According to RPBE//r2SCAN+rVV10, the reaction O-Ge(OEt)3* + NH3 → O-Ge(NH2)(OEt)2* + EtOH (co-reactant's ligand exchange; following O-H* + Ge(OEt)4 → O-Ge(OEt)3* + EtOH; the grafted Ge is bonded to one O of the surface) on (101) surface of α-cristobalite SiO2 with 4.9 Q³ silanols per nm² (1.63 nm² surface cell) (remark: r2SCAN+rVV10 missed its lab check on barriers; a higher saddle may lie on the way) has an activation barrier (from the adsorbed state) of 1.02 eV, a transition-state energy (relative to the separated reactants) of 0.61 eV, a reverse barrier (from the adsorbed products) of 0.61 eV and an overall barrier (largest rise from any state to a later one, desorption included) of 1.02 eV. At the DD-r2SCAN level, the Si–Zn complex (Si_i–Zn_Si) in diamond cubic Si (total magnetization (μB): 0 for q = +2, 1 for q = +1) (remark: it has rearranged away from the named sites; such values missed their lab check) shows a vertical emission energy if radiative (electron capture at charge +2) of 0.88 eV, a vertical photoionization energy (electron release from charge +1) of 0.90 eV, a vertical emission energy if radiative (hole capture at charge +1) of 0.24 eV and a vertical photoionization energy (hole release from charge +2) of 0.27 eV. At the r2SCAN+rVV10 level, c-CeO2(111) (fluorite, Fm-3m, free-standing slab, 6 cation layers) (1×2 cell, bare, 1 Zr_Ce per 102 Å² cell, dopants in the middle layers) (remark: not checked against measurements; the k-mesh can miss a band edge) shows an ionisation energy (mean of both faces) of 6.60 eV, an electron affinity (mean of both faces) of 4.47 eV and a calculated band gap (counting any surface states) of 2.13 eV. At the ωB97X-D3(BJ) level, the homogeneous gas-phase protolytic reaction between WBr4I and HI producing WBr3I2 and HBr shows a reaction entropy at 298 K and 1 bar of -5.3 J/(mol K) and a zero-point contribution to the reaction enthalpy of 1.7 kJ/mol. According to r2SCAN+rVV10, a surface Al atom (bonded to 3 O, and to Cl of the adsorbate; 0.1 Å below the adsorbate-free surface's top heavy atom) beside intact adsorbed TiCl4 on clean amorphous Al2O3 (at a coverage of 0.90/nm²) (remark: one small patch, and a learned potential made the glass; at best metastable, as a reacted form is lower) has a shortest bond length Al-O of 1.68 Å, a longest bond length Al-O of 1.78 Å and a bond length Al-Cl (to the adsorbate) of 2.22 Å. At the DFT (PBEsol) level, the antipolar Pbca phase of ZrO2 with Sc and V substituted on 6.25% and 6.25% of the cation sites, respectively (cell and ions relaxed to zero stress, single Zr28Sc2V2O64 SQS cell) (remark: not checked against measurements) shows an energy relative to the polar Pca21 phase of 3.3 meV per formula unit. According to HSE06 ΔSCF on r2SCAN+rVV10 geometries, a C atom (bonded to 3 H and Si; one of 3 alike) of intact adsorbed SiMe3Cl on hydroxylated monoclinic HfO2(-111), with 2.3 terminal OH, 2.3 bridging OH and 2.3 H2O per nm² (coverage 0.76 per nm²) (remark: its lab check passed, but had no case like this) has a core-level C 1s binding energy (from the vacuum level of the adsorbate-free surface, calibrated to one measured line) of 289.78 eV. According to r2SCAN meta-GGA, the V_N + 2H defect close to the interface of Si3N4 on the polar faces of GaN (GaN(0001)/a-Si3N4, Ga face, interface 1, distance 1.5 Å into a-Si3N4) (remark: one site in one model; the defect moves or rebonds away from this site; its rebonding leaves an atom further out short of a bond; not checked against measurements) has a binding energy (positive if bound) relative to 2 free H atoms (charge 0 before and after) of 5.12 eV. At the HSE06 on r2SCAN geometries level, an O atom (bonded to 1 In and 2 Ga; 2.17 Å from the defect) at interstitial H (charge +1; as a hydroxyl; nearest metals Zn at 2.4 Å, In at 2.5 Å, Zn at 2.6 Å, Ga at 2.8 Å and Zn at 3.5 Å) in amorphous In-Ga-Zn-O (In:Ga:Zn = 1:3:2) (remark: such values missed their lab check; a learned potential made the glass) shows a quadrupole coupling C_Q of ¹⁷O of 5.33 MHz. According to LAK on r2SCAN geometries, GaSb (F-43m) with C on 1.56% of the Ga sites (2.7×10²⁰ cm⁻³) (periodic array of neutral dopants, at the undoped r2SCAN+rVV10 lattice, no spin-orbit coupling) (remark: not checked against measurements) has a calculated mean energy of the impurity band in the gap (above the valence band edge) of 0.48 eV, a calculated bottom of the impurity band in the gap (above the valence band edge) of 0.00 eV, a calculated top of the impurity band in the gap (above the valence band edge) of 0.61 eV, a filling of the impurity band in the gap of 51 %, a share on C of the impurity band in the gap of 12 % and a share on C's neighbors of the impurity band in the gap of 37 %. At the ωB97X-D3(BJ) level, the gas-phase abstraction Rh(EtCp)(CO)2 + O → Rh(cyclo[C(CHCH3)CHCHCHCH])(CO)2 + OH shows a C-H distance (reacting bond in the first reactant) of 1.10 Å, a C-H Mayer bond order (reacting bond in the first reactant) of 0.94, a Hirshfeld charge on the Rh in the first reactant of 0.21 e and a Hirshfeld charge on the C at the reaction site in the first reactant of -0.07 e. According to rev-vdW-DF2, CH2CC adsorbed on the (100) facet of NiAl with Al as the terminating layer has a shortest bond from adsorbate C to surface Al of 1.95 Å, a shortest bond from adsorbate C to surface Ni of 2.34 Å, a C-C bond length within the adsorbate of 1.42 Å and a longest C-H bond length within the adsorbate of 1.10 Å. At the PBEsol at r2SCAN's lattice level, the vacancy–B complex (V_Si–B_Ge) in zinc-blende SiGe (an ordered alloy, charge -1, C3v symmetry, local vibrational mode: the 3rd highest of 3, 2-fold degenerate, in a phonon gap) (remark: its lab check passed, but had no case like this; the ground state's spin is unsure; another spin is lower in r2SCAN) shows a harmonic wavenumber (64-site cell, one k-point) of 260 cm-1. At the HISS level, interstitial H in amorphous In2O3 (in cells of 150 atoms) (remark: a learned potential made the glass; the activation energy is too high, to judge by measurements on In-Ga-Zn oxides) shows a standard deviation over samples of the long-range migration barrier from the deepest site (charge +1) of 0.11 eV. At the CCSD(T)//ωB97X-D3(BJ) level, the polar dissociation of an isolated Co(SiH3)(CO)3 molecule to Co(CO)3⁺ and SiH3⁻ by electron impact (remark: not checked against measurements; some of this molecule's thresholds have a large triples correction) shows a thermochemical threshold energy at 0 K of 8.62 eV. At the PW6B95-D3(BJ)//ωB97X-D3(BJ) level, the product complex of the gas-phase silylation Hf(N(CH3)2)3Cp + SiH4 → Hf(N(CH3)2)2(SiH3)Cp + HN(CH3)2 (singlet) (remark: not checked against measurements) shows an enthalpy at 298 K relative to the separated reactants of 30.9 kJ/mol. According to HSE06 ΔSCF on r2SCAN geometries, the Zn–S complex (Zn_Ga–S_As) in ZB GaAs (charge 0, atom: Zn with 3 As at 2.43 Å and 1 S at 2.50 Å, part of the defect) (remark: such values missed their lab check, which had only other elements; one k-point can split like atoms by about 0.3 eV) has a core-level Zn 2p binding-energy shift (relative to Zn on Ga's site at charge -1) of 0.56 eV. At the PBEsol ΔSCF on HSE06 geometries level, an O atom (bonded to 2 Si at 1.59 Å with an angle of 145°; 4.7 Å from the defect's centre; 5.8 Å into the amorphous SiO2 from the other interface) at an O vacancy (charge 0; 3.0 Å into the amorphous SiO2 from the interface) in a stack of orthorhombic Hf0.5Zr0.5O2(100)/amorphous SiO2 stack (remark: atoms' shifts narrowly missed their lab check; one small model of the interface; the alloy is an ordered stand-in; includes this model's interface dipole) shows a core-level O 1s binding-energy shift (relative to the mean line inside the orthorhombic Hf0.5Zr0.5O2 without the defect) of 1.66 eV, an initial-state part of the O 1s shift (relative to the mean line inside the orthorhombic Hf0.5Zr0.5O2 without the defect) of -0.21 eV and a final-state (screening) part of the O 1s shift (relative to the mean line inside the orthorhombic Hf0.5Zr0.5O2 without the defect) of 1.87 eV. At the r2SCAN molecular dynamics level, the recoil ejection of CuH from the surface of initially bare Cu(111), then modified (added H: 4.6 per nm²) (kick along the outward normal to the group CuH as a whole with ligands that it shared with its neighbours, which has 9 Cu-Cu, 1 Cu-H and 2 H-Cu bonds to the surface and whose Cu lies 0.91 Å below the highest atom, 0.66 nm² cell at 0 K, one trajectory after a recoil of 5.276 eV) shows a force pulling the CuH back (at 13.99 fs) of 0.82 eV/Å, a force pulling the CuH back (at 27.17 fs) of 0.76 eV/Å, a force pulling the CuH back (at 40.34 fs) of 1.88 eV/Å, a force pulling the CuH back (at 57.94 fs) of 2.15 eV/Å, a force pulling the CuH back (at 75.54 fs) of 1.90 eV/Å and a force pulling the CuH back (at 102.15 fs) of 0.22 eV/Å. According to optB88-vdW//rev-vdW-DF2, NH3* → NH2* + H* on EtCp-precovered Rh(211) (1.7 EtCp/nm²) (1.78 nm² surface supercell) (remark: the same calculation in rev-vdW-DF2 missed its lab check on clean surfaces' barriers; any barrier to entering the layer is left out) has an energy of the transition state relative to the gas-phase reactant of 0.02 eV. According to r2SCAN+rVV10, H/c-TaN(100) (cubic phase) with 5.2 H atoms nm⁻² adsorbed on the originally clean surface (surface unit cell of 0.77 nm²) (remark: r2SCAN+rVV10's magnetism here may be an artefact; the slab may be too thin; the starting surface has a lower form) has a work function of 5.11 eV and a change in work function from the unmodified surface of 1.99 eV. At the DFT (PBEsol) level, BeTe (F-43m) (under [100] uniaxial tensile stress) (remark: past the first instability in r2SCAN) shows a true tensile stress (at 30% tensile strain) of 21.3 GPa, a true tensile stress (at 32.5% tensile strain) of 22.4 GPa, a true tensile stress (at 35% tensile strain) of 23.3 GPa, a true tensile stress (at 37.5% tensile strain) of 23.9 GPa, a true tensile stress (at 40% tensile strain) of 24.4 GPa and a true tensile stress (at 42.5% tensile strain) of 24.6 GPa. According to rev-vdW-DF2, CH3CH(CH3)OH on PF3-precovered Ir(111) (2.9 PF3/nm²) (1.03 nm² surface supercell) (remark: this method missed its lab check on clean surfaces) has an adsorption energy (negative if bound) of -0.94 eV and a change in adsorption energy from the clean surface (positive if weaker) of -0.07 eV. At the ωB97M-V with measured sublimation enthalpies and rev-vdW-DF2's formation energy of the solid level, the reaction MoO2Br2(g) + 5/2 SiH4(g) → MoSi2(s) + 1/2 SiBr4(g) + 3 H2(g) + 2 H2O(g) (remark: this method missed its lab check) shows a reaction enthalpy at 298 K of -4.33 eV.